Simulation summary

tetragonal MnRh2In (space group P4/mmm, tetragonal), +2% biaxial strain parallel to (001) by LAK => net spin moment 1.18 μ_B/atom
triclinic Cr4Al11 (space group P-1, triclinic), [100] axis strained uniaxially by +1.2% by TM => net spin moment 0.32 μ_B/atom